First-principles data

[PBE] layered lithium cobalt oxide (space group R-3m): length of lattice vector a = 2.848 angstrom, length of lattice vector c = 14.01 angstrom, density = 4.956 g/cm^3, nearest-neighbor distance averaged over all atoms = 1.977 angstrom, d_min(O–first shell) = 1.933 angstrom, largest O–ligand distance in the first coordination shell = 2.107 angstrom; vs experiment: a = 2.816, c = 14.05 Å (layered α-NaFeO2 type (HT), powder, hydrothermally synthesised, XRD), density 5.2 g/cm³ (α-NaFeO2 type, theoretical (fully dense) value)
[r2SCAN] Fe2O5Y2 (space group Pbam): largest local spin magnetic moment μ_spin = 3.540 μ_B
[LDA] BaPb3 (space group R-3m), uniaxial [0001] strain of +1%: avg. transverse strain εT = -0.283 %
[PBE] In12Mn7Tl2Zr9 (space group Fm-3m): E_f = -0.1 eV per atom